{"compound": "MgSeO4", "space_group": "Cmce", "method": "r2SCAN meta-GGA", "me*[001] [m_0]": 0.37, "electron effective mass along [010] [m_0]": 0.53, "electron effective mass along [100] [m_0]": 0.55}
{"compound": "monoclinic lead chromate", "method": "r2SCAN meta-GGA", "me* at 4° from a [m_0]": 0.51, "electron effective mass along [010] [m_0]": 2.3, "electron effective mass at 4° from the normal to the ab plane [m_0]": 2.7}
{"compound": "manganese dioxide", "space_group": "R3̄m", "method": "r2SCAN+U+rVV10", "in-plane (ab) electron effective mass [m_0]": 0.92, "me*[001] [m_0]": 2.0}
{"compound": "C₁₂H₁₂ClNO₂S₃", "space_group": "P1̄", "method": "r2SCAN+rVV10", "me* at 13° from [11̄0] [m_0]": 2.1, "electron effective mass at 33° from the normal to the bc plane [m_0]": 4.4}
{"compound": "BaH₂Br₄", "space_group": "Fdd2", "method": "r2SCAN+rVV10", "electron effective mass along [010] [m_0]": 1.5, "electron effective mass along [100] [m_0]": 1.9, "me*[001] [m_0]": 2.8}
{"compound": "V₄SrO₁₀", "space_group": "P1̄", "method": "r2SCAN+U", "electron effective mass m* parallel to the reciprocal axis b* [m_0]": 5.4, "electron effective mass along [100] [m_0]": 15}
{"compound": "tungsten oxytrichloride", "space_group": "P4₂/mnm", "method": "r2SCAN+U+rVV10", "me*[001] [m_0]": 0.50}
{"compound": "Cr₂NaRb₃Br₉", "space_group": "P3̄m1", "method": "r2SCAN+U+rVV10", "in-plane (ab) electron effective mass [m_0]": 0.49, "me*[001] [m_0]": 0.71}
{"compound": "CsTlS₂O₈", "space_group": "R3̄", "method": "r2SCAN meta-GGA", "in-plane (ab) electron effective mass [m_0]": 1.6, "me*[001] [m_0]": 3.2}
{"compound": "Bi₂TmO₄Cl", "space_group": "P4/mmm", "method": "r2SCAN meta-GGA", "in-plane (ab) electron effective mass [m_0]": 0.25, "me*[001] [m_0]": 0.43}
{"compound": "VBO₄", "space_group": "P1̄", "method": "r2SCAN meta-GGA", "me* at 9° from a [m_0]": 5.8, "me* (7° from [001]) [m_0]": 18}
{"compound": "RbMgVI6", "space_group": "C2", "method": "r2SCAN+U+rVV10", "conduction-band effective mass along the bc-plane normal [m_0]": 3.5, "electron effective mass along [010] [m_0]": 6.9}